## HfTi$_{2}$Se (space group Cmcm, no. 63)
HSE06 results
average DOS within approximately ±0.2 eV of the Fermi level: 0.378 states/eV per atom

## CaMnF$_{6}$ (space group Fm-3m, no. 225), (001) slab, d$_{slab}$ = 4.0 Å
PBEsol results
ionization potential (IP): 7.40 eV

## Ru$_{4}$SiGe (space group Pmn2$_{1}$, no. 31)
PET-OMat-S (machine-learned potential) results
V/N: 13.6 Å³ per atom

## Ti$_{2}$Pd, (101) film, thickness ≈ 12 Å, Hf substituted for the outermost Ti
WC results
vacuum work function: 2.92 eV

## KNa$_{2}$CrO$_{4}$ (space group I-42m, no. 121), rubidium dopant on a potassium site, on 1 of 4 sublattice sites
r2SCAN results
unit-cell edge length a: 5.751 angstrom
length of lattice vector c: 7.224 angstrom
average distance from the dopant site to its 8 nearest neighbors: 2.980 angstrom
lattice volume change on a per-atom basis: 1.473 %

## In$_{3}$Al$_{2}$AsSb$_{4}$ (space group C2, no. 5), bismuth dopant on an antimony site (site 3 of 4), on 1 of 12 sublattice sites
PBEsol results
calculated E$_{gap}$ (HOMO-LUMO): 0.031 eV

## Cu$_{2}$ZnIn$_{2}$Se$_{5}$ (space group Cm, no. 8)
r2SCAN results
Se–neighbour distance averaged over the 4 closest atoms: 2.510 angstrom

## CaY$_{2}$HfP$_{4}$ (space group P2/m, no. 10), neutral antisite hafnium on the yttrium sublattice (site 1 of 2), 32-atom host supercell
rev-vdW-DF2 results
average DOS within approximately ±0.4 eV of the Fermi level: 0.163 states/eV per atom

## CaLaSe$_{2}$ (space group I4$_{1}$/amd, no. 141), neutral vacant calcium site, 32-atom host supercell, chemical potentials taken from the elemental phases
r2SCAN results
energy of formation: 1.85 eV

## Ag$_{2}$Te$_{3}$Mo$_{3}$O$_{16}$ (space group C2, no. 5), neutral native tellurium interstitial, 24-atom host supercell
r2SCAN results
remark: doubtful: the result may have an error that comes from the set-up or the analysis
max. displacement of host atoms: 2.897 angstrom

## USbAsO$_{6}$ (space group Cm, no. 8), sheet, layer count 2
HISS results
calculated minimum direct band gap: 3.513 eV

## NbReS$_{2}$Te$_{2}$ (space group Imm2, no. 44), (110) slab, d$_{slab}$ = 10.2 Å
PBEsol results
specific surface energy: 0.57 J/m2